First-principles data

Crystal; System; Method; Remark; E_a for desorption of the gaseous product (Arrhenius, 250 °C) [eV]; log10 of the rate coefficient for desorption of the gaseous product in s⁻¹ at 250 °C
methylated amorphous SiO2 (a model of SiOCH), with 2.8 Si-CH3 and 1.4 OH per nm²; reaction OH* + HexSH → C6H13S* + H2O (HexSH = hexanethiol), 1.45 nm² cell, gas at 10 Pa; transition-state theory on rev-vdW-DF2//r2SCAN+rVV10; "not checked against measurements; one patch of a glass that a learned potential made; the slab may have a lower form"; 0.22; 12.3